Calculated properties

| Crystal | Case | Method | Remark | Result |
|---|---|---|---|---|
| H-covered Si(110) | reaction Ge2H6(g) + H* → GeH3* + GeH4(g) (exchange with a surface group; the molecule's Ge atom gives one of its own H atoms to the leaving group, and takes the surface's) at a surface Si atom, 1.25 nm² cell | RPBE//r²SCAN+rVV10 | not checked against measurements; a lower path may exist | E_act, greatest rise from an energy minimum to a first-order saddle point 1.55 eV; E_TS − E(separated reactants) 1.71 eV; reverse reaction barrier, largest minimum-to-saddle-point rise 1.39 eV |
| fivefold-coordinated site on ScF₃(100) | ligand transfer F* + GaCl3 → Cl* + GaFCl2, which hands Cl to a top Sc atom (originally bonded to 5 F), cell area 1.62 nm² | r²SCAN+rVV10 | this method missed its lab check on barriers; no saddle was found | energy barrier from the adsorbed state 2.61 eV |
| low-cristobalite SiO₂(101) with 4.9 F per nm² | ligand transfer F* + AlF(CH3)2 → CH3* + AlF2(CH3), which hands CH3 to a top Si atom (originally bonded to 3 O and 1 F), cell area 1.63 nm² | HSE06-D3(BJ)//r²SCAN+rVV10 | r2SCAN+rVV10 missed its lab check on barriers; a higher saddle may lie on the way | energy barrier from the adsorbed state 0.86 eV; E_TS − E_separated reactants 0.28 eV; reverse activation barrier relative to an intermediate 1.60 eV; overall energy barrier, desorption included (largest energy rise from any state to any later state) 0.86 eV |
| (0001)-oriented beta-Si₃N₄ with surface concentrations of 6.0 NH₂/nm2 and 6.0 NH/nm2 | reaction N-SiMe(NMe2)2* + NH3 → N-SiMe(NH2)(NMe2)* + HNMe2 (co-reactant's ligand exchange; following N-H* + SiMe(NMe2)3 → N-SiMe(NMe2)2* + HNMe2; the grafted Si is bonded to one NH of the surface), simulation cell of area 1.50 nm² | HSE06-D3(BJ)//r²SCAN+rVV10 with a ωB97M-V cluster correction | r2SCAN+rVV10 missed its lab check on barriers | reaction barrier with respect to the adsorbed initial state 1.81 eV; barrier height measured from the separated reactants 1.42 eV; reverse activation energy relative to the adsorbed products 1.75 eV |
| Si₀.₅Ge₀.₅(100)(2×1) with two F per dimer (one on each atom) | etch step H(g) → H (on the site's neighbour Ge), with the surface's Ge-Ge parted (the first reaction of H• near the Ge-Ge back bond of (*Ge)(*Si)(*SiF)GeF), near the site: one Ge that starts bonded to Si at 2.37, Ge at 2.43, Ge at 2.45 and Ge at 2.45 Å, 1.22 nm² cell | r²SCAN+rVV10 | this method missed its lab check on barriers; another bond may react more easily; no saddle was found; one random arrangement of the alloy; semilocal DFT tends to lower or remove radicals' barriers | activation energy E_a referenced to the path's starting point 0.00 eV |
| clean GaAs(001)(2×4)-β2 | reaction Sb(CH3)3(g) → Sb(CH3)2* + CH3* (dissociative adsorption) at the two atoms of one dimer (bare As and bare As), for a top dimer in a 2.55 nm² periodic cell | RPBE//r²SCAN+rVV10 | r2SCAN+rVV10 missed its lab check on barriers; a higher saddle may lie on the way; the adsorbed state is at another site | energy barrier measured from the adsorbed state 2.86 eV |
| otherwise clean InAs(111)B-2×2 | reaction C2H5* → H* + C2H4(g) (β-hydride elimination; the group's β H atom goes to a surface As atom that is bonded to its site) at two atoms of one trimer (As-C2H5 and bare As), surface supercell of 1.92 nm² | HSE06-D3(BJ)//r²SCAN+rVV10 | not checked against measurements; a higher saddle may lie on the way; other bonds change too; the forward barrier counts from a state in which a bond has already changed; the saddle covers only part of the step; the surface rearranged as it relaxed | energy barrier measured from the start of the path 1.90 eV; reverse activation energy from the adsorbed products 0.69 eV |
| otherwise H-passivated Ge(001)-2×1 surface | reaction PH2* + H* → PH* + H2(g) (elimination from an adsorbed fragment; the group's H leaves with the other site's H) at neighbouring atoms of two dimers in one row (Ge-PH2 and Ge-H), surface supercell of 2.56 nm² | RPBE//r²SCAN+rVV10 | not checked against measurements; a spin crossing wasn't calculated | activation barrier 1.90 eV |
| HfF₄(100) | ligand transfer F* + SiBr4 → Br* + SiFBr3, which hands Br to a top Hf atom (originally bonded to 6 F), cell area 1.52 nm² | rev-vdW-DF2//r²SCAN+rVV10 | r2SCAN+rVV10 missed its lab check on barriers | energy barrier from the adsorbed state 0.87 eV; E_TS − E_separated reactants 0.49 eV; reverse activation energy from the adsorbed products 0.90 eV |
| (010)-oriented β-Ga₂O₃ with a hydroxylated surface, 5.8 terminal and 5.8 bridge-bonded OH per nm² | reaction O-Sn(OMe)3* + H2O → O-Sn(OH)(OMe)2* + MeOH (co-reactant's ligand exchange; following O-H* + Sn(OMe)4 → O-Sn(OMe)3* + MeOH; the grafted Sn is bonded to two O and one OH of the surface), surface supercell of 1.37 nm² | HSE06-D3(BJ)//r²SCAN+rVV10 | r2SCAN+rVV10 missed its lab check on barriers | energy barrier measured from the adsorbed state 1.20 eV; E_TS − E(separated reactants) 0.53 eV; reverse activation energy from the adsorbed products 0.94 eV |
| hydroxylated monoclinic HfO2(-111), with 2.3 terminal OH and 2.3 bridging OH per nm² | reaction O-H* + Ru(EtCp)(dmpd) → O-Ru(EtCp)* + Hdmpd (first ligand exchange; dmpd = 2,4-dimethylpentadienyl), 1.31 nm² cell | RPBE//r²SCAN+rVV10 | r2SCAN+rVV10 missed its lab check on barriers; the saddle may be that of another motion | E_act, greatest rise from an energy minimum to a first-order saddle point 1.53 eV; E_TS − E(separated reactants) 1.98 eV; reverse reaction barrier, largest minimum-to-saddle-point rise 0.62 eV |
| fluorine-terminated m-ZrO₂(1̄11) with a F surface density of 18.0 nm⁻² | ligand transfer F* + Zn(C2H5)2 → C2H5* + ZnF(C2H5), which hands C2H5 to a top Zr atom (originally bonded to 5 F and 3 O), cell area 1.33 nm² | HSE06-D3(BJ)//r²SCAN+rVV10 | r2SCAN+rVV10 missed its lab check on barriers; the starting site has a lower form; the surface is metastable, as it has a lower form | energy barrier from the adsorbed state 0.80 eV; E_TS − E_separated reactants 0.15 eV; reverse activation energy from the adsorbed products 0.28 eV; overall energy barrier, desorption included (largest energy rise from any state to any later state) 1.54 eV |
| otherwise clean (101̄0)-oriented InN surface | reaction GaCl2* → GaCl* + Cl* (decomposition of an adsorbed fragment; the group's Cl moves to a surface In atom that is three or more bonds from its site, and its Ga atom bonds to a surface N atom that is two bonds from its site) at two bonded surface atoms (In-H and N-GaCl2), surface supercell of 1.61 nm² | RPBE//r²SCAN+rVV10 | r2SCAN+rVV10 missed its lab check on barriers; the surface rearranged as it relaxed | energy barrier measured from the start of the path 0.17 eV; reverse activation energy 0.14 eV |
| bare α-Al₂O₃ surface with (0001) orientation | reaction WF5* → WF4* + F* (further dissociation; following WF6 → WF5* + F*; the grafted W is bonded to three O of the surface), surface supercell of 1.37 nm² | RPBE//r²SCAN+rVV10 | not checked against measurements; a lower path may exist; the starting surface has a lower form | activation barrier -0.04 eV; reverse activation energy 0.66 eV; overall energy barrier (largest rise from any state to a later one) 0.00 eV |
| amorphous La2Si2O7 | reaction La-O + H2 → La-H + H-O of one molecule with one La-O bond, at one 2.36 Å bond picked for a low transition state and for a low product, with the attacked La bonded to 7 O, and the leaving O to 3 La at angles of 109° and 110° to the bond | r²SCAN on r²SCAN+rVV10 geometries | barely checked against measurements; a learned potential made the glass; probably about 0.2 eV too low, to judge by coupled cluster on molecules; the search is unsure in glasses with a metal; includes the molecule's move from another atom, where it may react more easily; the attacked bond doesn't fully break | ΔE‡ relative to the molecule's lowest minimum beside the bond 0.34 eV |
| Ta(110) with 0.8 Cl per nm² on its terrace | etch step *TaOCl2 + *Cl → TaOCl3(g) (the Ta is an adatom, and takes Cl from the terrace), 1.23 nm² cell | RPBE//r²SCAN+rVV10 | not checked against measurements; a higher saddle may lie on the way | activation barrier 0.68 eV; reverse activation energy from the adsorbed products 0.07 eV; overall energy barrier, desorption included (largest energy rise from any state to any later state) 2.83 eV |
| OH-terminated anatase TiO₂(001) with 4.7 terminal OH groups per nm² | reaction O-H* + TiBr4 → O-TiBr3* + HBr (first ligand exchange), surface supercell of 1.28 nm² | HSE06-D3(BJ)//r²SCAN+rVV10 | r2SCAN+rVV10 missed its lab check on barriers; a lower path may exist; other bonds change too | energy barrier measured from the adsorbed state 1.13 eV; overall activation energy, largest rise from any state to a later one, with desorption included 1.13 eV |
| otherwise H-passivated Ge(001)-2×1 surface | reaction Ge2H6(g) → Ge2H5* + H* (dissociative adsorption; Ge2H5 goes to the Ge atom and H to the Sn atom) at the two atoms of one dimer (bare Ge and bare Sn), surface supercell of 2.56 nm² | HSE06-D3(BJ)//r²SCAN+rVV10 | r2SCAN+rVV10 missed its lab check on barriers | energy barrier measured from the adsorbed state 0.95 eV; E_TS − E(separated reactants) 0.20 eV; reverse activation energy 1.87 eV; overall energy barrier (largest rise from any state to a later one) 0.95 eV |
| NH₂/H-terminated GaN(101̄0) (one NH₂ per surface Ga, one H per surface N) | reaction N-GaMe2* + NH3 + NH3 → N-GaMe(NH2)* + CH4 + NH3 (co-reactant's ligand exchange; following N-H* + GaMe3 → N-GaMe2* + CH4; the grafted Ga is bonded to one N and one NH2 of the surface), simulation cell of area 0.99 nm² | r²SCAN+rVV10 | this method missed its lab check on barriers; a higher saddle may lie on the way; a lower path may exist | reaction barrier with respect to the adsorbed initial state 2.36 eV; barrier height measured from the separated reactants 1.39 eV; reverse activation energy relative to the adsorbed products 2.15 eV |
| SiOₓ glass (x = 1.75, simulated as Si₄₀O₇₀) | reaction Si-Si + NH3 → Si-NH2 + H-Si of one molecule with one Si-Si bond, for the bond that gave the lowest TS in the search | r²SCAN on r²SCAN+rVV10 geometries | barely checked against measurements; the glass is a bond-switching model; probably about 0.2 eV too low, to judge by coupled cluster on molecules | ΔE‡ relative to the molecule's lowest minimum beside the bond 2.02 eV |
| Pd(111) with 3.8×10¹⁴ F/cm² on its terrace | etch step *PdF + *F → PdF2(g) (the Pd is an adatom, and takes F from the terrace), cell area 1.05 nm² | rev-vdW-DF2//r²SCAN+rVV10 | not checked against measurements; its electronic state is in doubt; the saddle may be that of another motion | activation barrier 0.00 eV; reverse activation energy from the adsorbed products 0.86 eV |
| fluorinated bixbyite In₂O₃(111) with 3.4 F/nm² | ligand transfer F* + Si(CH3)4 → CH3* + SiF(CH3)3, which hands CH3 to a top In atom (originally bonded to 3 O and 3 F), cell area 1.78 nm² | ωB97M-V//r²SCAN+rVV10 | r2SCAN+rVV10 missed its lab check on barriers; the reagent may bind far more strongly at the surface's O | energy barrier from the adsorbed state 1.59 eV; overall energy barrier, desorption included (largest energy rise from any state to any later state) 1.59 eV |
| H-covered diamond(001)-2×1 | reaction SiH3(g) + H* → SiH4(g) (abstraction by a radical) at a surface C atom, surface supercell of 1.01 nm² | ωB97M-V//r²SCAN+rVV10 with a CCSD(T) cluster correction | r2SCAN+rVV10 missed its lab check on barriers | energy barrier measured from the adsorbed state 0.90 eV; E_TS − E(separated reactants) 0.71 eV; reverse activation energy from the adsorbed products 0.30 eV; overall activation energy, largest rise from any state to a later one, with desorption included 0.90 eV |
| CuCl2(001) | ligand transfer Cl* + Sn(acac)2 → acac* + SnCl(acac), which hands acac to a top Cu atom (originally bonded to 4 Cl), 1.67 nm² cell | RPBE//r²SCAN+rVV10 | r2SCAN+rVV10 missed its lab check on barriers; a lower magnetic state may exist; a lower path may exist; a spin crossing wasn't calculated; its electronic state is in doubt; no saddle was found; the gas is oxidised by the surface as it binds; the product has a lower form | energy barrier from the adsorbed state 2.02 eV |